Compound, Symmetry, Theory, Result, experiment
SiGe grown at 700 °C with 30% Ge and Zn doping of 10^18.7 cm⁻³, -, r2SCAN, base-10 logarithm of the hole concentration per cm³ 18.49; decimal logarithm of the compensation charge density in cm⁻³ 13.48; chemical-potential supersaturation 0.595 eV, -
ordered PaCBr0.5Cl0.5, No. 99, r2SCAN meta-GGA, magnetic moment 0.00 μB/atom, -
strontium metatantalate (SrTa2O6), No. 123, r2SCAN meta-GGA, calculated direct gap Eg^dir 3.25 eV, "SrTa2O6 (orthorhombic, Pnma): band gap 4.4 eV"
CaIrTh, No. 62, r2SCAN+rVV10, magnetic moment 0.00 μB/atom, -